Calculations on PaLi5O5 (space group C2/m) with r²SCAN shifted to the HSE06 gap yield an E_onset (direct absorption, α = 1/μm) of 5.24 eV, a calculated absorption onset energy minus bandgap of 0.25 eV, an E_onset (direct absorption, α = 10/μm) of 6.04 eV, an α_dir(589 nm) of 0.00 per μm and a limiting efficiency of a 0.5-micrometre-thick solar cell based on the direct absorption spectrum of 0.0 %.

Calculations on RbAs4F13 (space group I-4) with r²SCAN shifted to the HSE06 gap yield an E_onset (direct absorption, α = 1/μm) of 7.11 eV, a calculated absorption onset energy minus bandgap of 0.18 eV, an E_onset (direct absorption, α = 10/μm) of 7.19 eV, an α_dir(589 nm) of 0.00 per μm and a limiting efficiency of a 0.5-micrometre-thick solar cell based on the direct absorption spectrum of 0.0 %.

Calculations on C5H6ClN3 (space group P21/c) with r²SCAN+rVV10 shifted to the HSE06 gap yield an E_onset (direct absorption, α = 1/μm) of 4.47 eV, a calculated absorption onset energy minus bandgap of 0.20 eV, an E_onset (direct absorption, α = 10/μm) of 4.53 eV, an α_dir(589 nm) of 0.00 per μm and a limiting efficiency of a 0.5-micrometre-thick solar cell based on the direct absorption spectrum of 0.0 %.

Calculations on MgNa2Br4 (space group Cmmm) with r²SCAN+rVV10 shifted to the HSE06 gap yield an E_onset (direct absorption, α = 1/μm) of 5.56 eV, a calculated absorption onset energy minus bandgap of 0.08 eV, an E_onset (direct absorption, α = 10/μm) of 6.34 eV, an α_dir(589 nm) of 0.00 per μm and a limiting efficiency of a 0.5-micrometre-thick solar cell based on the direct absorption spectrum of 0.0 %.

With r²SCAN+U shifted to the HSE06 gap, we obtain for V2Mn2MgO8 (space group Amm2) an E_onset (direct absorption, α = 1/μm) of 3.50 eV, a calculated absorption onset energy minus bandgap of 0.12 eV, an E_onset (direct absorption, α = 10/μm) of 3.58 eV, an α_dir(589 nm) of 0.00 per μm and a limiting efficiency of a 0.5-micrometre-thick solar cell based on the direct absorption spectrum of 1.2 %.

Calculations on Fe2P2O7 (space group P-1) with r²SCAN+U shifted to the HSE06 gap yield an E_onset (direct absorption, α = 1/μm) of 4.27 eV, a calculated absorption onset energy minus bandgap of 0.07 eV, an E_onset (direct absorption, α = 10/μm) of 6.51 eV, an α_dir(589 nm) of 0.00 per μm and a limiting efficiency of a 0.5-micrometre-thick solar cell based on the direct absorption spectrum of 0.0 %.

With r²SCAN+rVV10 shifted to the HSE06 gap, we obtain for CaNaCs2Br5 (space group Cmc2_1) an E_onset (direct absorption, α = 1/μm) of 5.45 eV, a calculated absorption onset energy minus bandgap of 0.09 eV, an E_onset (direct absorption, α = 10/μm) of 6.36 eV, an α_dir(589 nm) of 0.00 per μm and a limiting efficiency of a 0.5-micrometre-thick solar cell based on the direct absorption spectrum of 0.0 %.

With r²SCAN+rVV10 shifted to the HSE06 gap, we obtain for La2Pb4O7 (space group P-1) an E_onset (direct absorption, α = 1/μm) of 3.27 eV, a calculated absorption onset energy minus bandgap of 0.14 eV, an E_onset (direct absorption, α = 10/μm) of 3.56 eV, an α_dir(589 nm) of 0.00 per μm and a limiting efficiency of a 0.5-micrometre-thick solar cell based on the direct absorption spectrum of 2.3 %.

Calculations on ZnMoO4·H2O (space group C2/c) with r²SCAN shifted to the HSE06 gap yield an E_onset (direct absorption, α = 1/μm) of 5.17 eV, a calculated absorption onset energy minus bandgap of 0.29 eV, an E_onset (direct absorption, α = 10/μm) of 5.40 eV, an α_dir(589 nm) of 0.00 per μm and a limiting efficiency of a 0.5-micrometre-thick solar cell based on the direct absorption spectrum of 0.0 %.

With r²SCAN+rVV10 shifted to the HSE06 gap, we obtain for ScCaRbCl6 (space group P-31c) an E_onset (direct absorption, α = 1/μm) of 5.92 eV, a calculated absorption onset energy minus bandgap of 0.01 eV, an E_onset (direct absorption, α = 10/μm) of 5.94 eV, an α_dir(589 nm) of 0.00 per μm and a limiting efficiency of a 0.5-micrometre-thick solar cell based on the direct absorption spectrum of 0.0 %.

Calculations on SbOF3 (space group Cmcm) with r²SCAN+rVV10 shifted to the HSE06 gap yield an E_onset (direct absorption, α = 1/μm) of 3.85 eV, a calculated absorption onset energy minus bandgap of 0.22 eV, an E_onset (direct absorption, α = 10/μm) of 5.44 eV, an α_dir(589 nm) of 0.00 per μm and a limiting efficiency of a 0.5-micrometre-thick solar cell based on the direct absorption spectrum of 0.3 %.

Calculations on C20H28N2O10 (space group P-1) with r²SCAN+rVV10 shifted to the HSE06 gap yield an E_onset (direct absorption, α = 1/μm) of 4.58 eV, a calculated absorption onset energy minus bandgap of 0.12 eV, an E_onset (direct absorption, α = 10/μm) of 4.58 eV, an α_dir(589 nm) of 0.00 per μm and a limiting efficiency of a 0.5-micrometre-thick solar cell based on the direct absorption spectrum of 0.0 %.

Calculations on AlTaVO6 (space group P42nm) with r²SCAN+U shifted to the HSE06 gap yield an E_onset (direct absorption, α = 1/μm) of 3.24 eV, a calculated absorption onset energy minus bandgap of 0.12 eV, an E_onset (direct absorption, α = 10/μm) of 4.27 eV, an α_dir(589 nm) of 0.00 per μm and a limiting efficiency of a 0.5-micrometre-thick solar cell based on the direct absorption spectrum of 1.9 %.

With r²SCAN+rVV10 shifted to the HSE06 gap, we obtain for InSr2NaBr6 (space group R3) an E_onset (direct absorption, α = 1/μm) of 4.12 eV, a calculated absorption onset energy minus bandgap of 0.01 eV, an E_onset (direct absorption, α = 10/μm) of 4.52 eV, an α_dir(589 nm) of 0.00 per μm and a limiting efficiency of a 0.5-micrometre-thick solar cell based on the direct absorption spectrum of 0.0 %.

Calculations on C6H14S2Te (space group P-1) with r²SCAN+rVV10 shifted to the HSE06 gap yield an E_onset (direct absorption, α = 1/μm) of 3.83 eV, a calculated absorption onset energy minus bandgap of 0.15 eV, an E_onset (direct absorption, α = 10/μm) of 4.30 eV, an α_dir(589 nm) of 0.00 per μm and a limiting efficiency of a 0.5-micrometre-thick solar cell based on the direct absorption spectrum of 0.2 %.

Calculations on ThAgTlCl6 (space group P-31c) with r²SCAN shifted to the HSE06 gap+SOC yield an E_onset (direct absorption, α = 1/μm) of 4.87 eV, a calculated absorption onset energy minus bandgap of 0.23 eV, an E_onset (direct absorption, α = 10/μm) of 5.24 eV, an α_dir(589 nm) of 0.00 per μm and a limiting efficiency of a 0.5-micrometre-thick solar cell based on the direct absorption spectrum of 0.0 %.

Calculations on InBiO3 (space group Pnma) with r²SCAN shifted to the HSE06 gap+SOC yield an E_onset (direct absorption, α = 1/μm) of 3.52 eV, a calculated absorption onset energy minus bandgap of 0.12 eV, an E_onset (direct absorption, α = 10/μm) of 3.76 eV, an α_dir(589 nm) of 0.00 per μm and a limiting efficiency of a 0.5-micrometre-thick solar cell based on the direct absorption spectrum of 1.1 %.

With r²SCAN+U shifted to the HSE06 gap, we obtain for FeCsF3 (space group C2/c) an E_onset (direct absorption, α = 1/μm) of 6.03 eV, a calculated absorption onset energy minus bandgap of 1.99 eV, an E_onset (direct absorption, α = 10/μm) of 7.34 eV, an α_dir(589 nm) of 0.00 per μm and a limiting efficiency of a 0.5-micrometre-thick solar cell based on the direct absorption spectrum of 0.0 %.

With r²SCAN shifted to the HSE06 gap, we obtain for ReKCs2O4 (space group I-4) an E_onset (direct absorption, α = 1/μm) of 3.18 eV, a calculated absorption onset energy minus bandgap of 0.24 eV, an E_onset (direct absorption, α = 10/μm) of 4.59 eV, an α_dir(589 nm) of 0.00 per μm and a limiting efficiency of a 0.5-micrometre-thick solar cell based on the direct absorption spectrum of 2.4 %.

With r²SCAN shifted to the HSE06 gap, we obtain for diopside-type MgCaGe2O6 an E_onset (direct absorption, α = 1/μm) of 5.37 eV, a calculated absorption onset energy minus bandgap of 0.20 eV, an E_onset (direct absorption, α = 10/μm) of 6.19 eV, an α_dir(589 nm) of 0.00 per μm and a limiting efficiency of a 0.5-micrometre-thick solar cell based on the direct absorption spectrum of 0.0 %.

Calculations on Mg2CrTa2O8 (space group P-1) with r²SCAN+U shifted to the HSE06 gap yield an E_onset (direct absorption, α = 1/μm) of 2.85 eV, a calculated absorption onset energy minus bandgap of 0.04 eV, an E_onset (direct absorption, α = 10/μm) of 3.52 eV, an α_dir(589 nm) of 0.00 per μm and a limiting efficiency of a 0.5-micrometre-thick solar cell based on the direct absorption spectrum of 4.7 %.

With r²SCAN shifted to the HSE06 gap, we obtain for ScLu15O24 (space group C2) an E_onset (direct absorption, α = 1/μm) of 5.47 eV, a calculated absorption onset energy minus bandgap of 0.05 eV, an E_onset (direct absorption, α = 10/μm) of 6.53 eV, an α_dir(589 nm) of 0.00 per μm and a limiting efficiency of a 0.5-micrometre-thick solar cell based on the direct absorption spectrum of 0.0 %.

With r²SCAN shifted to the HSE06 gap, we obtain for Ca2BaF8 (space group C2/m) an E_onset (direct absorption, α = 1/μm) of 2.90 eV, a calculated absorption onset energy minus bandgap of 0.07 eV, an E_onset (direct absorption, α = 10/μm) of 2.94 eV, an α_dir(589 nm) of 0.00 per μm and a limiting efficiency of a 0.5-micrometre-thick solar cell based on the direct absorption spectrum of 5.6 %.

Calculations on YAl3Cl12 (space group P3112) with r²SCAN+rVV10 shifted to the HSE06 gap yield an E_onset (direct absorption, α = 1/μm) of 5.59 eV, a calculated absorption onset energy minus bandgap of 0.04 eV, an E_onset (direct absorption, α = 10/μm) of 7.05 eV, an α_dir(589 nm) of 0.00 per μm and a limiting efficiency of a 0.5-micrometre-thick solar cell based on the direct absorption spectrum of 0.0 %.

Calculations on MoAcO3 (space group Imma) with r²SCAN+U shifted to the HSE06 gap yield an E_onset (direct absorption, α = 1/μm) of 3.30 eV, a calculated absorption onset energy minus bandgap of 0.43 eV, an E_onset (direct absorption, α = 10/μm) of 3.56 eV, an α_dir(589 nm) of 0.00 per μm and a limiting efficiency of a 0.5-micrometre-thick solar cell based on the direct absorption spectrum of 2.0 %.

With r²SCAN+rVV10 shifted to the HSE06 gap, we obtain for LuCl3 (space group C2/m) an E_onset (direct absorption, α = 1/μm) of 6.56 eV, a calculated absorption onset energy minus bandgap of 0.40 eV, an E_onset (direct absorption, α = 10/μm) of 6.78 eV, an α_dir(589 nm) of 0.00 per μm and a limiting efficiency of a 0.5-micrometre-thick solar cell based on the direct absorption spectrum of 0.0 %.

Calculations on C2H8Co2O8P2 (space group P2_1/c) with r²SCAN+rVV10 shifted to the HSE06 gap yield an E_onset (direct absorption, α = 1/μm) of 4.92 eV, a calculated absorption onset energy minus bandgap of 0.20 eV, an E_onset (direct absorption, α = 10/μm) of 5.86 eV, an α_dir(589 nm) of 0.00 per μm and a limiting efficiency of a 0.5-micrometre-thick solar cell based on the direct absorption spectrum of 0.0 %.

Calculations on Ba2FeHP4O14 (space group P1) with r²SCAN+U shifted to the HSE06 gap yield an E_onset (direct absorption, α = 1/μm) of 4.18 eV, a calculated absorption onset energy minus bandgap of 0.16 eV, an E_onset (direct absorption, α = 10/μm) of 4.26 eV, an α_dir(589 nm) of 0.00 per μm and a limiting efficiency of a 0.5-micrometre-thick solar cell based on the direct absorption spectrum of 0.0 %.

With r²SCAN shifted to the HSE06 gap, we obtain for VCa2O4Br (space group Pbcm) an E_onset (direct absorption, α = 1/μm) of 4.32 eV, a calculated absorption onset energy minus bandgap of 0.17 eV, an E_onset (direct absorption, α = 10/μm) of 5.13 eV, an α_dir(589 nm) of 0.00 per μm and a limiting efficiency of a 0.5-micrometre-thick solar cell based on the direct absorption spectrum of 0.0 %.

With r²SCAN shifted to the HSE06 gap, we obtain for EuRb2P4O12 (space group I-4) an E_onset (direct absorption, α = 1/μm) of 4.39 eV, a calculated absorption onset energy minus bandgap of 1.49 eV, an E_onset (direct absorption, α = 10/μm) of 4.47 eV, an α_dir(589 nm) of 0.00 per μm and a limiting efficiency of a 0.5-micrometre-thick solar cell based on the direct absorption spectrum of 0.3 %.

Calculations on MnMgNa2O4 (space group P2/m) with r²SCAN+U shifted to the HSE06 gap yield an E_onset (direct absorption, α = 1/μm) of 3.63 eV, a calculated absorption onset energy minus bandgap of 0.62 eV, an E_onset (direct absorption, α = 10/μm) of 4.03 eV, an α_dir(589 nm) of 0.00 per μm and a limiting efficiency of a 0.5-micrometre-thick solar cell based on the direct absorption spectrum of 0.9 %.

Calculations on KCoAsO4 (space group R-3) with r²SCAN+U shifted to the HSE06 gap yield an E_onset (direct absorption, α = 1/μm) of 4.27 eV, a calculated absorption onset energy minus bandgap of 0.43 eV, an E_onset (direct absorption, α = 10/μm) of 5.66 eV, an α_dir(589 nm) of 0.00 per μm and a limiting efficiency of a 0.5-micrometre-thick solar cell based on the direct absorption spectrum of 0.0 %.